Computed values

harmonic transition-state theory on optB88-vdW//rev-vdW-DF2 run on SiH2Cl2_ads → SiHCl2_ads + H_ads on silicon-terminated CoSi2(111) (remark: the same calculation in rev-vdW-DF2 missed its lab check on barriers; the saddle is mainly another motion than the bond's breaking) finished: log10 of the forward rate constant in s⁻¹ at 200 °C = 8.2, log10 of the forward rate constant in s⁻¹ at 300 °C = 8.9, log10 of the forward rate constant in s⁻¹ at 400 °C = 9.4, log₁₀(k_−1/s⁻¹), reverse step, per site with θ = 1 for each reacting adsorbate, T = 300 °C = 1.9, log10 of the probability of reaction per surface impingement from the gas at 300 °C = -3.3
r2SCAN-D4//ωB97X-D3(BJ) run on electron-induced loss of a singly charged fluorine cation from gas-phase BF3(OH2) leaving neutral BF2(OH2) and 2 free electrons (remark: not checked against measurements) finished: thermodynamic threshold (T = 0 K) = 24.71 eV
DD-r2SCAN run on bixbyite indium oxide (No. 206), Os(In), global-minimum configuration found for each charge state (remark: the supercell may bias an open shell's anisotropy; not checked against measurements) finished: slope of defect formation energy vs. (001) biaxial tensile strain, charge state +2, Fermi level at VBM = 36 meV/%, rate of change of the formation energy with uniaxial-stress tensile strain along [110], q = +2, Fermi energy at the valence band edge, lowest value over orientations = -3 meV/%, formation energy change per unit tensile strain under [110] uniaxial stress, highest value over orientations, q = +2, EF at the valence band maximum = 28 meV/%
CCSD(T)//ωB97X-D3(BJ) run on dissociative electron ionisation of isolated GaCl(OH)2 (products: GaCl(OH), OH⁺, 2 e⁻) (remark: not checked against measurements) finished: thermodynamic threshold (T = 0 K) = 17.32 eV
r2SCAN meta-GGA run on C54-titanium disilicide, Re(Ti) (remark: not checked against measurements) finished: algebraically smallest eigenvalue of Pij, the elastic dipole tensor (positive if the crystal expands) = -5.9 eV, intermediate eigenvalue of the elastic dipole tensor (positive for lattice expansion) = -5.7 eV, largest eigenvalue of the defect force-dipole tensor (positive when the defect expands the lattice) = -4.5 eV
rev-vdW-DF2 run on hydroxylated (0001) surface of α-Al2O3 at a bridging OH coverage of 15.3 nm⁻², band of the Mo-F stretch of F bonded to Mo (2 modes per cell) at the reacting site before the step O-MoF5* + H2O → O-MoF4(OH)* + HF (earlier: MoF6 binds at O-H and loses F as HF), cell area 1.4 nm² (remark: such values missed their lab check in r2SCAN+rVV10) finished: mean harmonic wavenumber weighted by IR intensity = 665 cm⁻¹
optB88-vdW//r2SCAN+rVV10 run on clean TiN (100) facet, butanoic acid adsorbed, 1.16 nm² supercell (remark: not checked against measurements) finished: adsorption energy for molecular (undissociated) adsorption, negative if favourable = -1.27 eV
HSE06 on r2SCAN+rVV10 geometries run on wurtzite GaN carrying Mg on the cation sublattice at 4.17% site occupancy and O on the anion sublattice at 4.17% site occupancy, zero external stress, single Ga46Mg2N46O2 SQS cell, concerted ferroelectric switching via layered hexagonal geometry (remark: not checked against measurements) finished: activation barrier for ferroelectric switching = 447.0 meV per formula unit
r2SCAN meta-GGA run on InGaZnO4 (amorphous, quench rate = 3 K/ps), Ga atom (bonded to 5 O; 3.33 Å from the defect) at an O vacancy holding one H (charge +1; as H on metal; the missing O was bonded to 2 In, 1 Ga and 1 Zn; nearest metals Ga at 1.6 Å, Zn at 2.0 Å, In at 2.2 Å, In at 2.6 Å and Zn at 3.3 Å) (remark: such values missed their lab check; a learned potential made the glass) finished: ⁷¹Ga quadrupole coupling C_Q (eQV_zz/h) = 12.3 MHz, electric-field-gradient (EFG) asymmetry η = 0.60
DD-PBE0 on r2SCAN+rVV10 geometries run on perovskite-phase SrTiO3 with Ba occupying 3 of the Sr sites in 4 formula units, lowest arrangement found, (001) film at -2% biaxial strain, space group P4mm (remark: not checked against measurements; for one orientation of the dopants) finished: calculated VBM–CBM gap = 3.37 eV
ωB97M(2)//PBE0-D3(BJ) run on gas-phase reaction Cu(NEt2) → Cu(NHEt) + C2H4 (remark: not checked against measurements) finished: reaction enthalpy ΔHr at T = 298 K = 84.3 kJ/mol
DFT (PBEsol) run on cubic lanthanum sesquicarbide (La2C3) (No. 220), r2SCAN-relaxed structure finished: ρ₀λ product (constant mean free path approximation) = 43.3 ×10⁻¹⁶ Ω m²